Computed values

1. O transport along the coincidence interface of Ru(0001) with TiN(111), Ti-terminated, coincidence-site match of 16:13 surface cells, θ = 13.9°, TiN strain 0.3%, 0.3%: r²SCAN (remark: this method missed its lab check; an idealized interface) E_segr vs the solute in its ground-state site in bulk Ru (<0 = bound) -3.74 eV
2. Mn diffusion along the Σ7 (21-30)[0001] symmetric tilt grain boundary in hcp Ru: RPBE (remark: the same calculation in r2SCAN missed its lab check) E_segr vs the solute in its ground-state site in bulk Ru (<0 = bound) -0.43 eV
3. Al diffusion along the coincidence interface of Ru(0001) with O-terminated α-quartz SiO2(0001), coincidence-site match of 13:4 surface cells, θ = 13.9°, SiO₂ strain -0.9%, -0.9%: RPBE (remark: the same calculation in r2SCAN missed its lab check; an idealized interface) E_segr vs the solute in its ground-state site in bulk Ru (<0 = bound) -2.51 eV
4. B diffusion along the coincidence interface of Ru(0001) with β-Si3N4(0001), coincidence-site match of 25:3 surface cells, θ = 30°, Si₃N₄ strain 2.6%, 2.6%: RPBE (remark: the same calculation in r2SCAN missed its lab check; an idealized interface) E_segr vs the solute in its ground-state site in bulk Ru (<0 = bound) -1.68 eV
5. B diffusion along the coincidence interface of Ru(0001) with Si-terminated 3C-SiC(111), matched at 4:3 surface cells, rotated by 30°, SiC strained by 1.4% and 1.4%: RPBE (remark: the same calculation in r2SCAN missed its lab check; an idealized interface) E_segr vs the solute in its ground-state site in bulk Ru (<0 = bound) -1.30 eV